orthorhombic MgN₄Ta₂ (Cmcm), V(Ta)×, 42-atom cell, from the pure elements | r2SCAN+D3(BJ) | formation energy: 12.3 eV
tetragonal CaSr₂(110) slab (I4/mmm), 14.5 Å film | HSE12 | work function: 2.6 eV
orthorhombic Mo₃Se₈Ti (Pmm2), Ti(Mo)× (site 3 of 3), 48-atom cell, from the pure elements | SevenNet-0 (machine-learned potential) (remark: doubtful: it includes the strain energy of another functional's geometry) | formation energy: -0.8 eV
SrPd2ZnGa (I-4m2), neutral O interstitial, 25-atom cell | DFT (PBEsol) | density of states within about 0.4 eV of the Fermi level: 0.403 states/eV per atom
rhombohedral Cs₃F₃MoO₃ (R3), P(O), 1 in 9 | r2SCAN+D3(BJ) | net spin moment of the cell: 1 μB | largest spin moment on one atom: 0.501 μB
hexagonal Al₃CuY₂(101̄0) slab (P6₃/mmc), 4.8 Å film | HSE06 hybrid DFT | density of states within about 0.2 eV of the Fermi level: 0.728 states/eV per atom
tetragonal ScSe₂Y (P4/mmm) | r2SCAN+D3(BJ)-ATM+SOC | density of states within about 0.4 eV of the Fermi level: 0.601 states/eV per atom
AgCuGa4 (P4/mmm), Zn substituting for Ag, 1 in 4 | TM (remark: doubtful: it includes the strain energy of another functional's geometry) | substitution energy: 0.0 eV
Mg2In3 (R-3m), (10-11) surface, 11.5 Å film | EV93 | density of states within about 0.2 eV of the Fermi level: 0.428 states/eV per atom
AlGeTe3, neutral Ge vacancy in a sheet, 40-atom cell | HSE06 hybrid DFT | theoretical widest gap near the Fermi level: 0.836 eV | largest spin moment on one atom: 0.134 μB
tetragonal AgLaNiSi₂(100) slab (P4/nmm), 4.2 Å film | HISS (remark: doubtful) | work function: 3.0 eV
Sr4PdAu3Zn4 (Pm) | DFT-LDA (remark: doubtful: it includes the strain energy of another functional's geometry) | energy of mixing from SrPdZn and SrAuZn in the Pnma structure: -0.608 meV/atom
UHg2 (P6/mmm), (10-10) surface, 8.8 Å film | DFT-LDA | net magnetic moment: 1.1 μB per atom
rhombohedral FeLa₂LiO₆ (R3̄), V(La)×, 40-atom cell | HSE06 hybrid DFT (remark: not the ground state) | theoretical gap between filled and empty levels: 1.401 eV | net spin moment of the cell: 15 μB | largest spin moment on one atom: 2.744 μB
Ag₃Cu, (110)-oriented film, about 8 Å thick ({100} on the underlying cubic axes), with Au for the outermost Ag | HSE12s | theoretical band gap: 0.0 eV
monoclinic calcium selenite (P2₁/c), H(O) (site 2 of 3), 1 in 24 | r2SCAN meta-GGA | substitution energy: 4.5 eV